{"formula": "trigonal Co2AlGe2", "sg": "P-3m1", "xc": "PET-OMat-S (machine-learned potential)", "C44 [GPa]": 56.58, "polycrystalline Poisson's ratio ν (Hill average)": 0.298, "speed of sound (longitudinal, polycrystalline) [km s⁻¹]": 5.697, "transverse sound velocity vt of the polycrystalline aggregate [km s⁻¹]": 3.058, "Debye temperature from elastic wave velocities [K]": 424.9}
{"formula": "Au2Ag", "sg": "Cmcm", "case": "neutral Ag vacancy, 36-atom cell", "xc": "r2SCAN+D3(BJ)-ATM", "near-Fermi-level density of states (DOS, window half-width ≈ 0.4 eV) [states/eV per atom]": 0.263}
{"formula": "monoclinic CdHgZnS3", "sg": "C2", "xc": "HSE06@PBE", "calculated Eg [eV]": 1.57}
{"formula": "monoclinic BaNi3P2(100) surface", "sg": "C2/m", "case": "13.2 Å thick film", "xc": "WC", "remark": "doubtful: it includes the strain energy of another functional's geometry", "surface energy σ [J/m^2]": 1.35}
{"formula": "Sr3CaZn2", "sg": "P4mm", "xc": "MACE-MPA-0 (machine-learned potential)", "incompressibility [GPa]": 21}
{"formula": "orthorhombic SrYCuSeTe2", "sg": "Cmcm", "xc": "HSE06 hybrid DFT", "50th-percentile optical transition energy [eV]": 5.115}
{"formula": "monoclinic SnTiNb2S8", "sg": "C2", "case": "two-dimensional crystal, 2-layer stack", "xc": "BEEF-vdW", "cleaving energy [J/m^2]": 0.19}
{"formula": "hexagonal Y3PtAl3Si2(10-10) surface", "sg": "P-62m", "case": "5.9 Å thick film", "xc": "DFT-LDA", "near-Fermi-level density of states (DOS, window half-width ≈ 0.2 eV) [states/eV per atom]": 0.374}
{"formula": "tetragonal SrPtNiGa2", "sg": "P4/nmm", "case": "neutral vacant Ni site, supercell size: 30 atoms, reference: pure elements", "xc": "MS1", "remark": "doubtful: it includes the strain energy of another functional's geometry", "E_form [eV]": 0.52}
{"formula": "Ti2WAl9", "sg": "Fmmm", "xc": "r2SCAN meta-GGA", "mass density [g/cc]": 4.733, "⟨dNN⟩ [Å]": 2.684, "a [Å]": 5.382, "unit-cell parameter b [Å]": 8.442, "lattice parameter c [Å]": 16.14, "average distance d_avg from Ti to the 12 nearest atoms [Å]": 2.791}
{"formula": "hexagonal TaWCN(11-20) surface", "sg": "P-6m2", "case": "4.4 Å thick film", "xc": "r2SCAN meta-GGA", "⟨dNN⟩ [Å]": 2.086, "distance between the top and bottom atomic planes of the slab [Å]": 2.822, "shortest interatomic contact [Å]": 2.025}
{"formula": "ZrMoSi", "sg": "Pnma", "case": "(010) surface, 3.5 Å film", "xc": "r2SCAN meta-GGA", "surface energy σ [J/m^2]": 2.41}
{"formula": "monoclinic SrAgBiSe3", "sg": "P21/m", "case": "Sn replacing Bi, 1/4 substitution", "xc": "r2SCAN meta-GGA", "total spin moment ms of the cell [μB]": 0.926, "largest on-site spin moment [μB]": 0.178}
{"formula": "cubic CaYAgAl", "sg": "F-43m", "case": "neutral Al antisite on the Ag site, 32 atoms per supercell", "xc": "HSE06 hybrid DFT", "near-Fermi-level density of states (DOS, window half-width ≈ 0.4 eV) [states/eV per atom]": 0.408}
{"formula": "orthorhombic Ni5Al3", "sg": "Cmmm", "case": "Cu replacing Al (next to 4 Al and 8 Ni), 1/12 substitution", "xc": "PET-OMat-S (machine-learned potential)", "energy of substitution [eV]": 1.17}
{"formula": "Hf3Ti2S10", "sg": "C2/m", "case": "sheet, 2 layers", "xc": "r2SCAN+D3(BJ)", "calculated Eg [eV]": 0.75}
{"formula": "orthorhombic TaMoO4(100) surface", "sg": "Cmmm", "case": "10.4 Å thick film", "xc": "HSE06 hybrid DFT", "calculated Eg [eV]": 0.00}
{"formula": "CsVS3", "case": "(100) slab, ~10 Å thick, indexed on the ordered crystal's axes, outermost S replaced by Se", "xc": "HSE06 hybrid DFT", "calculated smallest direct gap [eV]": 0.800}
{"formula": "trigonal KLi2LuSb2", "sg": "P-3m1", "case": "Na replacing Li, 1/18 substitution", "xc": "rMS-RPBEl", "remark": "doubtful: it includes the strain energy of another functional's geometry", "energy of substitution [eV]": 0.55}
{"formula": "monoclinic Sc6GeS5", "sg": "C2/m", "xc": "DFT (PBEsol)", "remark": "without LO-TO splitting", "top zone-centre optical mode [cm-1]": 330}
{"formula": "orthorhombic Zr4CN2O", "sg": "Cmmm", "xc": "HSE06 hybrid DFT", "calculated Eg [eV]": 0.00}
{"formula": "trigonal Pd2TeSe6", "sg": "P-31m", "xc": "r2SCAN meta-GGA", "remark": "doubtful: it relaxed to a cell whose proportions differ from the given one's by over 8%", "enthalpy of formation [eV per atom]": -0.17}
{"formula": "trigonal ordered K1.5Na0.5PO3F", "sg": "P-3m1", "case": "neutral P interstitial, supercell size: 42 atoms, reference: pure elements", "xc": "SevenNet-l3i5 (machine-learned potential)", "E_form [eV]": 3.63}
{"formula": "β-tellurium monoiodide", "xc": "rVV10", "electron effective mass [m0]": 0.29}